B2GP-PLYP-D3(BJ)//ωB97X-D3(BJ) run on gaseous NbO2, name: niobium dioxide (remark: this method's mean absolute error is over its lab check's limit) finished: AEA = 1.57 eV
ωB97M-V//ωB97X-D3(BJ) run on gaseous InMe(iPr-amd), name: (N,N'-diisopropylacetamidinato)(methyl)indium (remark: not checked against measurements) finished: AEA = 1.27 eV